Simulation summary

Co2B (I4/mcm) was studied in optB88-vdW//rev-vdW-DF2 (remark: not checked against measurements), where its heat of formation at 298 K from harmonic phonons equals -0.208 eV atom⁻¹.
Within DFT-PBEsol, α-tantalum hemicarbide (P-3m1) (r²SCAN geometry) is found to have a ρ₀λ product along a (constant mean free path approximation) of 24.6 ×10⁻¹⁶ Ω m², a c-axis ρ₀λ figure of merit in the constant-mean-free-path approximation of 20.8 ×10⁻¹⁶ Ω m² and a ρλ (constant λ, from direction-averaged σ) of 23.2 ×10⁻¹⁶ Ω m².
lanthanum-doped wurtzite AlN (33.3% of cation sites) ((0001)-oriented film at +3% biaxial strain, single Al32La16N48 special quasirandom structure) was studied in DFT (r2SCAN) (remark: not checked against measurements), where its static dielectric constant perpendicular to c at fixed strain equals 16.59 and its static dielectric tensor component ε33 at fixed strain equals 19.62.
Within PBEsol on rescaled r2SCAN geometries, a free-standing 1.14 nm diameter [2-1-10] nanowire of TaN (P-6m2) (28 atoms per repeat, as Ta14N14) (remark: this method missed its lab check on elements' work functions) is found to have a work function of 4.55 eV.
the reaction RhH(PF3)4(g) + 2 SiH2I2(g) → RhSi(s) + SiI4(g) + 4 PF3(g) + 5/2 H2(g) was studied in ωB97M-V with measured sublimation enthalpies and rev-vdW-DF2's formation energy of the solid (remark: this method missed its lab check), where its ΔH_298K for the reaction equals -0.21 eV.
Within HSEsol, the Al_Zn-V_In associate in InGaZnO4 (IGZO) (P2/m) (chemically ordered cations, lowest-energy relaxed structure in each charge state) (remark: not checked against measurements) is found to have a lowest principal value of the elastic dipole tensor for q = -2, EF = E_VBM (positive = expansive) of -7.0 eV, an intermediate principal component of the defect elastic dipole in charge state -2, Fermi energy at the valence-band maximum, positive for a defect that expands the host of -4.2 eV and a largest principal value of the elastic dipole tensor in charge state -2 with the Fermi level at the VBM (positive for lattice expansion) of -3.6 eV.
gaseous Mo(C4H6)(CO)⁻ (anion of: (butadiene)(carbonyl)molybdenum) was studied in ωB97M-V//ωB97X-D3(BJ) (remark: a ground state's spin is unsure), where its spin multiplicity of the ground state equals 2.
the reaction H2O* + O* → 2 OH* on Si-terminated PtSi(011) (axes b < a < c) was studied in RPBE//rev-vdW-DF2 (remark: the surface itself rearranges), where its reaction barrier referenced to the separately adsorbed reactants equals 0.00 eV.
Within r2SCAN+rVV10, polar orthorhombic ZrO2 (space group Pca2_1) with 3.12% of the cations replaced by Sc and 1.56% of the anions replaced by F (0 GPa, one Zr31ScO63F quasirandom supercell, lowest of the unconstrained ferroelectric switching paths found, 32 formula units) is found to have an average volume per cation in the transition-state structure of 33.94 Å3 and a calculated energy band gap (at the transition state) of 4.65 eV.
Within harmonic transition-state theory on rev-vdW-DF2, Si–I bond cleavage in SiI* to form Si* and I* on Si-terminated IrSi(011) (axis convention b < a < c) (remark: this method missed its lab check on barriers; an adsorbate has partly split) is found to have a log10 of the rate constant of the forward reaction in s⁻¹ at 200 °C of 12.0, a log10 of the rate constant of the forward reaction in s⁻¹ at 300 °C of 12.1 and a log10 of the rate constant of the forward reaction in s⁻¹ at 400 °C of 12.2.
Within scalar-relativistic ωB97M-V, the Sn–Hg pair (neutral atoms, isolated) (lowest state found, impact parameter b = 0, vs. Ecm) (remark: not checked against measurements) is found to have a minimum approach distance at an energy of 1000 eV of 0.768 Å and a minimum approach distance at an energy of 3000 eV of 0.565 Å.
Within r2SCAN with a full core hole, an O atom (of a hydroxyl; neighbours Zn at 2.08 Å (which has 5 O), Zn at 2.15 Å (5 O), In at 2.32 Å (6 O); H at 0.966 Å; 0.97 Å from the defect) at interstitial H (charge +1; as a hydroxyl; nearest metals Zn at 2.5 Å, Zn at 2.5 Å, Zn at 2.5 Å, In at 2.6 Å and Zn at 3.1 Å) in amorphous In-Ga-Zn oxide (In:Ga:Zn = 1:3:6) (1 eV broadening, energy scale calibrated to ZnO's measured peak) (remark: not checked against measurements; a learned potential made the glass) is found to have an O K-edge absorption cross section at the 1st of 3 peaks of 1.51 Mb, a X-ray absorption cross-section σ at the 2nd of 3 O K-edge peaks of 0.67 Mb and an O K-edge XAS peak height (absolute cross section, 3rd of 3 peaks) of 0.73 Mb.
Within PBEsol + Boltzmann transport, SrAu5 intermetallic (P6/mmm) (remark: the same calculation in r2SCAN missed its lab check) is found to have an electrical resistivity due to phonon scattering at 295 K, current along a of 18.6 uOhm cm, a phonon-limited electrical resistivity along c at 295 K of 6.80 uOhm cm and a phonon-limited electrical resistivity at 295 K, averaged over directions of 11.8 uOhm cm.
Within r2SCAN+rVV10//rev-vdW-DF2, the reaction CNH2* → NH2* + C* on Al/Ni-terminated NiAl(110) (remark: the same calculation in rev-vdW-DF2 missed its lab check) is found to have a forward activation barrier from the adsorbed reactant of 0.75 eV.
the gas-phase dissociative ionization e⁻ + SnCl3(acac) → SnCl2(acac)⁺ + Cl + 2 e⁻ (acac: acetylacetonato) was studied in ωB97M-V//ωB97X-D3(BJ) (remark: not checked against measurements), where its Eth (thermochemical, 0 K) equals 10.12 eV.
F on O's site next to a vacancy of Si in alpha-quartz SiO2 (P3221) (charge 0, spin 1/2, about C1 symmetry, nucleus: O with 1 O at 1.45 Å and 1 Si at 1.69 Å, 2.81 Å from the atom with the most spin) was studied in hybrid DFT (HSE06), where its ¹⁷O HFC principal value Aii (lowest in magnitude) equals -5.30 MHz, its principal component of A(¹⁷O) with the second-largest magnitude equals -5.41 MHz, its oxygen-17 hyperfine interaction tensor eigenvalue farthest from zero equals -12.0 MHz and its core contribution to the ¹⁷O Fermi contact term equals 1.50 MHz.